Relaxed structures from a DFT study of interstitial Cu at the P core of the 30° Shockley partial in BP (F-43m)

They can include metastable forms and reference structures, such as a clean host or a free molecule. Learned potentials proposed many of the starting structures, and made any amorphous part.

The defect in the dipole's cell (B288CuP288, charge -3), relaxed in r2SCAN:
577
Lattice="17.1489 -15.7539 0.7958 16.2748 15.7539 -0.6512 0 0 12.8304" pbc="T T T"
P 10.005 7.538 -0.255
B 11.876 8.191 -0.164
B 22.998 8.2 -0.196
B 13.821 2.945 -0.056
P 13.77 4.91 -0.111
P 19.335 4.915 -0.089
B 15.623 5.565 -0.09
B 21.172 5.578 -0.129
P 15.607 7.529 -0.101
P 21.158 7.533 -0.137
B 17.462 8.182 -0.094
P 17.471 10.145 -0.071
P 11.89 10.166 -0.142
B 13.765 10.809 -0.081
B 19.323 10.798 -0.087
P 17.545 2.292 -0.021
B 19.378 2.954 -0.046
P 13.81 12.775 -0.014
P 19.356 12.763 -0.035
B 15.682 13.432 0.013
P 10.325 -0.363 0.12
P 15.807 -0.332 0.084
B 12.131 0.312 0.07
B 17.631 0.327 0.063
B 10.378 -2.334 0.236
B 21.472 -2.278 0.211
P 23.419 -5.546 0.358
B 8.583 -4.997 0.369
B 25.289 -4.862 0.445
P 8.577 -3.064 0.356
P 25.29 -2.858 0.403
P 6.727 -5.613 0.47
B 4.931 -2.341 0.573
B 27.206 -2.25 0.725
P 5.022 -0.352 0.69
B 3.203 0.323 0.768
P 32.946 -0.335 0.931
B 31.137 0.337 0.973
P 3.37 2.302 0.953
B 5.27 2.947 1.015
P 27.363 -0.28 1.087
P 5.311 4.92 1.094
B 27.599 3.025 1.23
B 7.194 5.552 1.246
P 27.622 4.967 1.261
B 9.07 8.214 1.316
P 9.15 2.236 1.414
P 25.767 2.399 1.41
P 10.963 4.901 1.414
B 23.935 5.615 1.372
P 23.927 7.557 1.381
B 11.006 2.931 1.482
B 22.14 2.973 1.5
P 16.559 4.91 1.523
P 22.105 4.932 1.462
B 12.825 5.565 1.473
B 18.404 5.566 1.515
P 12.812 7.534 1.456
P 18.387 7.526 1.505
B 14.676 8.185 1.498
B 20.233 8.181 1.479
P 20.237 10.136 1.499
P 14.689 10.152 1.524
B 16.551 10.804 1.543
P 7.65 -0.539 1.558
B 20.406 0.337 1.639
P 14.766 2.288 1.572
P 20.315 2.301 1.559
B 16.607 2.947 1.57
P 16.593 12.769 1.602
B 18.452 13.428 1.597
P 13.045 -0.34 1.702
P 18.578 -0.328 1.671
P 24.073 -0.272 1.662
B 9.388 0.287 1.692
B 14.87 0.324 1.673
P 14.964 -13.432 1.756
B 16.82 -12.77 1.75
P 16.869 -10.806 1.81
B 18.731 -10.153 1.828
B 15.042 -7.53 1.85
P 15.028 -5.57 1.84
B 16.873 -4.914 1.828
P 11.295 -2.972 1.847
P 16.829 -2.951 1.78
B 13.123 -2.305 1.79
B 18.672 -2.292 1.775
B 13.189 -10.138 1.857
P 13.196 -8.184 1.877
P 18.75 -8.186 1.852
B 20.613 -7.534 1.891
P 20.606 -5.563 1.874
B 11.328 -4.932 1.888
B 22.465 -4.899 1.929
P 22.431 -2.927 1.861
B 24.282 -2.229 1.919
P 24.355 -8.211 2.022
B 9.502 -7.553 1.966
P 9.494 -5.607 1.971
B 7.661 -2.425 1.974
B 25.76 0.539 1.984
P 26.231 -5.549 2.091
B 5.804 -4.969 2.101
P 5.824 -3.023 2.135
B 28.113 -4.919 2.246
P 28.15 -2.947 2.316
B 5.958 0.317 2.318
B 30.051 -2.312 2.393
P 2.271 -0.339 2.366
B 0.449 0.331 2.411
P 30.236 -0.332 2.56
B 28.46 0.339 2.636
P 6.196 2.281 2.632
P 28.512 2.333 2.777
B 8.139 2.876 2.929
P 8.137 4.874 2.894
B 26.699 5.625 2.884
B 24.838 3.12 2.975
P 24.84 5.022 2.972
B 10.009 5.553 2.985
P 10.004 7.54 2.954
B 11.875 8.193 3.046
B 23.004 8.19 3.013
P 11.97 2.275 3.132
P 23.054 2.339 3.108
P 13.768 4.909 3.097
P 19.338 4.913 3.118
B 15.622 5.564 3.118
B 21.177 5.576 3.078
P 15.606 7.528 3.106
P 21.16 7.532 3.071
B 17.461 8.182 3.113
P 17.471 10.145 3.136
P 11.889 10.17 3.068
B 13.764 10.81 3.13
B 19.323 10.798 3.121
B 23.09 0.359 3.212
P 17.548 2.291 3.186
B 13.817 2.945 3.154
B 19.383 2.952 3.161
P 13.808 12.777 3.197
P 19.358 12.762 3.174
B 15.682 13.432 3.224
P 17.728 -13.439 3.338
P 10.292 -0.358 3.342
P 15.808 -0.332 3.29
P 21.304 -0.313 3.276
B 12.112 0.313 3.297
B 17.64 0.327 3.268
B 14.072 -12.76 3.387
B 19.603 -12.78 3.363
P 14.105 -10.8 3.44
P 19.656 -10.814 3.429
B 15.954 -10.148 3.424
P 15.967 -8.185 3.448
P 17.809 -5.568 3.44
B 14.096 -4.917 3.443
P 14.054 -2.956 3.399
P 19.617 -2.948 3.402
B 15.89 -2.296 3.372
B 21.461 -2.276 3.422
B 21.531 -10.171 3.488
P 21.551 -8.193 3.509
B 12.27 -7.531 3.492
B 17.82 -7.532 3.452
P 12.257 -5.576 3.484
B 19.661 -4.913 3.458
B 10.364 -2.323 3.455
P 10.428 -8.188 3.551
B 23.421 -7.538 3.596
P 23.422 -5.55 3.564
B 8.569 -4.96 3.598
B 25.294 -4.868 3.649
P 8.549 -3.008 3.595
P 25.302 -2.872 3.604
P 6.726 -5.613 3.683
Cu 7.558 0.096 3.68
B 4.932 -2.337 3.787
B 27.23 -2.263 3.914
P 4.999 -0.356 3.931
B 25.795 0.534 3.87
B 3.192 0.328 3.986
P 27.471 -0.295 4.185
P 32.944 -0.335 4.156
B 31.122 0.335 4.202
P 3.366 2.305 4.165
B 5.266 2.946 4.241
P 5.31 4.918 4.309
B 27.614 3.031 4.404
P 25.791 2.392 4.473
P 27.626 4.97 4.455
B 7.193 5.55 4.456
B 9.069 8.214 4.526
P 9.139 2.246 4.64
P 10.96 4.901 4.622
B 23.934 5.617 4.606
P 23.926 7.558 4.607
B 11.004 2.93 4.693
B 22.136 2.974 4.717
P 16.558 4.908 4.73
P 22.103 4.933 4.678
B 12.822 5.563 4.681
B 18.403 5.564 4.721
P 12.811 7.532 4.664
P 18.385 7.524 4.712
B 14.675 8.183 4.705
B 20.23 8.178 4.687
P 14.689 10.149 4.73
P 20.233 10.133 4.709
P 24.176 -0.267 4.758
P 14.764 2.287 4.779
P 20.312 2.301 4.774
B 16.606 2.946 4.777
B 16.551 10.802 4.75
P 16.594 12.767 4.809
B 18.451 13.427 4.805
P 13.04 -0.342 4.912
P 18.57 -0.328 4.892
B 9.326 0.297 4.948
B 14.867 0.323 4.882
B 20.391 0.336 4.867
P 14.962 -13.433 4.968
B 16.821 -12.772 4.961
P 16.87 -10.808 5.018
B 18.732 -10.154 5.035
P 15.028 -5.57 5.045
B 16.873 -4.914 5.035
P 16.828 -2.952 4.987
B 13.121 -2.306 5
B 18.669 -2.292 4.984
B 13.191 -10.136 5.059
P 13.197 -8.183 5.081
P 18.751 -8.187 5.059
B 15.042 -7.529 5.055
B 20.615 -7.534 5.098
P 20.609 -5.561 5.08
B 11.326 -4.932 5.097
B 22.471 -4.895 5.134
P 11.291 -2.971 5.057
P 22.442 -2.919 5.064
B 24.306 -2.222 5.109
P 24.354 -8.212 5.231
B 9.501 -7.553 5.175
P 9.493 -5.608 5.18
P 26.228 -5.548 5.301
B 5.797 -4.973 5.312
B 7.634 -2.424 5.266
P 5.807 -3.027 5.36
B 28.108 -4.914 5.458
P 28.141 -2.938 5.532
B 30.036 -2.306 5.606
P 2.272 -0.34 5.579
B 0.461 0.331 5.621
B 5.915 0.305 5.583
P 7.649 -0.546 5.765
P 30.152 -0.322 5.792
B 28.31 0.363 5.87
P 6.191 2.263 5.858
P 28.467 2.34 5.987
P 8.13 4.867 6.107
B 26.708 5.604 6.086
B 8.126 2.868 6.153
B 24.9 2.965 6.173
P 24.873 4.937 6.173
B 10.004 5.548 6.194
P 10.003 7.536 6.161
B 22.996 8.198 6.222
P 11.965 2.268 6.342
P 23.079 2.318 6.309
P 13.766 4.906 6.304
P 19.334 4.914 6.326
B 15.62 5.562 6.326
B 21.171 5.577 6.286
P 15.605 7.526 6.314
P 21.156 7.531 6.279
B 11.874 8.189 6.252
B 17.459 8.179 6.321
P 17.467 10.143 6.345
P 11.889 10.165 6.273
B 13.764 10.808 6.334
B 19.318 10.795 6.331
B 23.223 0.362 6.394
P 17.545 2.291 6.393
B 13.814 2.941 6.362
B 19.377 2.953 6.369
P 13.81 12.774 6.4
P 19.347 12.759 6.388
B 15.681 13.431 6.427
P 17.732 -13.438 6.548
P 15.806 -0.333 6.496
P 21.375 -0.316 6.464
B 12.108 0.304 6.512
B 17.63 0.326 6.476
B 14.051 -12.767 6.595
B 19.602 -12.777 6.574
P 14.097 -10.803 6.647
P 19.655 -10.811 6.638
B 15.95 -10.151 6.631
P 17.81 -5.568 6.646
B 14.098 -4.921 6.649
P 14.057 -2.96 6.604
P 19.622 -2.945 6.607
B 15.89 -2.298 6.579
B 21.472 -2.278 6.625
P 10.281 -0.365 6.582
B 21.53 -10.167 6.698
P 15.966 -8.187 6.654
P 21.55 -8.191 6.717
B 12.271 -7.539 6.697
B 17.82 -7.533 6.659
P 12.259 -5.583 6.689
B 19.664 -4.912 6.665
B 10.359 -2.336 6.67
P 10.43 -8.205 6.754
B 23.42 -7.537 6.804
P 23.42 -5.548 6.773
B 8.578 -4.999 6.82
P 8.559 -3.069 6.825
P 25.29 -2.859 6.818
P 6.722 -5.617 6.893
B 25.289 -4.862 6.86
B 4.917 -2.341 7.005
B 27.207 -2.25 7.139
P 4.976 -0.351 7.154
B 3.178 0.327 7.215
P 32.945 -0.335 7.344
B 31.136 0.337 7.386
P 3.363 2.307 7.378
P 27.363 -0.28 7.501
B 5.263 2.954 7.451
P 5.307 4.923 7.519
B 27.599 3.024 7.642
P 27.622 4.965 7.672
B 7.191 5.553 7.666
B 9.069 8.213 7.732
P 9.127 2.222 7.847
P 25.767 2.398 7.823
P 10.955 4.892 7.83
B 23.935 5.609 7.786
P 23.928 7.549 7.794
B 10.994 2.917 7.9
B 22.14 2.97 7.914
P 16.558 4.908 7.938
P 22.105 4.929 7.877
B 12.819 5.559 7.888
B 18.403 5.564 7.93
P 12.809 7.53 7.871
P 18.385 7.522 7.921
B 14.673 8.182 7.913
B 20.23 8.175 7.896
P 14.685 10.149 7.939
P 20.23 10.129 7.918
P 14.767 2.286 7.986
P 20.315 2.3 7.973
B 16.607 2.946 7.985
B 16.547 10.802 7.958
P 16.584 12.768 8.019
B 18.438 13.427 8.015
P 13.059 -0.346 8.114
P 18.579 -0.328 8.083
P 24.073 -0.272 8.077
B 14.878 0.322 8.087
B 20.407 0.336 8.052
P 14.964 -13.432 8.17
B 16.82 -12.77 8.165
P 16.869 -10.806 8.224
B 18.73 -10.153 8.243
B 16.874 -4.915 8.242
P 16.831 -2.952 8.193
B 13.13 -2.31 8.205
B 18.673 -2.293 8.189
B 9.317 0.277 8.198
B 13.189 -10.14 8.27
P 13.197 -8.186 8.289
P 18.75 -8.186 8.267
B 15.042 -7.531 8.263
B 20.612 -7.534 8.306
P 15.03 -5.572 8.252
P 20.605 -5.564 8.288
B 11.334 -4.944 8.303
B 22.465 -4.899 8.344
P 11.304 -2.983 8.261
P 22.431 -2.927 8.276
B 24.283 -2.23 8.334
P 24.354 -8.211 8.439
B 9.509 -7.578 8.378
P 9.508 -5.645 8.384
B 25.76 0.539 8.398
P 26.23 -5.55 8.506
B 5.796 -4.982 8.522
B 7.637 -2.447 8.471
P 5.801 -3.038 8.57
B 28.113 -4.919 8.661
P 28.149 -2.947 8.731
B 30.05 -2.312 8.807
P 7.635 -0.544 8.835
P 2.241 -0.338 8.792
B 0.429 0.333 8.833
B 5.913 0.308 8.765
P 30.234 -0.332 8.975
B 28.459 0.34 9.05
P 6.194 2.267 9.06
P 28.511 2.334 9.192
P 8.131 4.871 9.314
B 26.703 5.615 9.298
B 8.13 2.874 9.355
B 24.838 3.118 9.39
P 24.841 5.018 9.387
B 10.005 5.549 9.401
P 10.003 7.538 9.369
B 23.003 8.176 9.428
P 11.975 2.272 9.544
P 23.054 2.337 9.523
P 13.769 4.908 9.511
P 19.338 4.911 9.533
B 15.622 5.563 9.532
B 21.177 5.571 9.493
P 15.605 7.527 9.521
P 21.159 7.525 9.486
B 11.873 8.191 9.461
B 17.459 8.18 9.528
P 11.887 10.169 9.483
B 13.762 10.809 9.545
B 19.317 10.795 9.537
B 23.089 0.358 9.627
P 17.55 2.29 9.6
B 13.82 2.944 9.567
B 19.383 2.95 9.576
P 17.466 10.142 9.552
P 13.804 12.777 9.613
P 19.342 12.758 9.592
B 15.676 13.432 9.641
P 15.817 -0.333 9.702
P 21.304 -0.313 9.691
B 12.146 0.31 9.704
B 17.646 0.326 9.681
P 17.722 -13.437 9.757
B 14.071 -12.76 9.801
B 19.597 -12.775 9.783
P 19.652 -10.81 9.847
B 15.953 -10.148 9.839
P 14.063 -2.962 9.812
P 19.617 -2.948 9.817
B 15.896 -2.298 9.786
B 21.461 -2.277 9.837
P 10.349 -0.367 9.769
P 14.104 -10.8 9.855
B 21.527 -10.166 9.907
P 15.967 -8.185 9.863
P 21.549 -8.19 9.926
B 12.274 -7.538 9.906
B 17.82 -7.532 9.867
P 12.265 -5.585 9.898
P 17.808 -5.568 9.855
B 14.102 -4.922 9.858
B 19.66 -4.913 9.873
B 10.38 -2.346 9.87
P 10.434 -8.204 9.965
B 23.419 -7.537 10.012
P 23.421 -5.548 9.98
B 8.59 -5.034 10.006
P 8.586 -3.116 10.003
P 25.302 -2.871 10.019
P 6.728 -5.633 10.095
B 25.294 -4.868 10.065
B 4.907 -2.341 10.202
B 27.23 -2.263 10.329
P 4.954 -0.345 10.332
B 25.795 0.534 10.285
B 3.164 0.333 10.409
P 27.471 -0.295 10.601
P 32.931 -0.335 10.575
B 31.114 0.336 10.62
P 3.363 2.309 10.583
B 5.268 2.948 10.657
P 5.309 4.92 10.725
B 27.613 3.03 10.822
P 25.791 2.392 10.89
P 27.627 4.968 10.873
B 7.192 5.553 10.873
B 9.069 8.215 10.941
P 9.15 2.236 11.041
P 10.963 4.899 11.036
B 23.934 5.612 11.022
P 23.928 7.551 11.023
B 11.008 2.929 11.103
B 22.136 2.972 11.133
P 16.56 4.909 11.145
P 22.103 4.93 11.094
B 12.824 5.563 11.095
B 18.405 5.565 11.136
P 12.812 7.532 11.078
P 18.386 7.524 11.127
B 14.675 8.183 11.121
B 20.232 8.178 11.101
P 14.688 10.149 11.146
P 20.234 10.133 11.121
P 24.176 -0.266 11.174
P 14.77 2.287 11.193
P 20.312 2.3 11.19
B 16.61 2.947 11.191
B 16.549 10.801 11.166
P 16.589 12.766 11.226
B 18.444 13.427 11.22
P 7.671 -0.546 11.257
P 13.068 -0.344 11.32
P 18.571 -0.328 11.308
B 9.396 0.289 11.337
B 14.885 0.323 11.293
B 20.392 0.336 11.283
P 14.959 -13.433 11.385
B 16.817 -12.77 11.378
P 16.867 -10.806 11.434
P 16.83 -2.952 11.403
B 13.134 -2.31 11.411
B 18.67 -2.293 11.4
B 18.729 -10.152 11.452
B 13.192 -10.137 11.476
P 13.198 -8.184 11.499
P 18.749 -8.185 11.475
B 15.043 -7.53 11.472
B 20.613 -7.531 11.514
P 15.029 -5.571 11.462
P 20.608 -5.56 11.496
B 11.336 -4.946 11.51
B 16.873 -4.915 11.451
B 22.471 -4.894 11.55
P 11.31 -2.986 11.468
P 22.442 -2.918 11.48
B 24.305 -2.222 11.525
P 24.354 -8.21 11.648
B 9.509 -7.576 11.59
P 9.509 -5.642 11.593
B 7.661 -2.449 11.597
P 26.227 -5.547 11.716
B 5.802 -4.976 11.72
P 5.815 -3.028 11.756
B 28.107 -4.914 11.874
P 28.14 -2.937 11.948
B 5.999 0.291 11.909
B 30.035 -2.306 12.023
P 2.258 -0.339 11.994
B 0.452 0.333 12.037
P 30.149 -0.322 12.209
B 28.308 0.363 12.287
P 6.22 2.253 12.253
P 28.466 2.34 12.404
P 8.137 4.869 12.518
B 26.708 5.604 12.507
B 8.144 2.868 12.556
B 24.9 2.965 12.59
P 24.873 4.937 12.591
B 10.009 5.55 12.607
P 23.079 2.318 12.725
B 23.223 0.362 12.81
P 11.976 2.276 12.751
P 21.374 -0.315 12.88
P 17.729 -13.437 12.963
B 14.05 -12.766 13.013
B 19.601 -12.775 12.989
B 15.95 -10.15 13.048
P 14.058 -2.96 13.023
P 19.622 -2.944 13.024
B 15.891 -2.298 12.996
P 14.096 -10.803 13.065
P 19.654 -10.81 13.054
B 21.529 -10.164 13.112
P 15.966 -8.186 13.071
P 21.549 -8.189 13.132
B 12.271 -7.539 13.116
B 17.82 -7.532 13.076
P 12.26 -5.584 13.109
P 17.81 -5.567 13.063
B 14.098 -4.921 13.067
B 19.663 -4.911 13.081
P 10.43 -8.204 13.177
B 23.42 -7.535 13.219
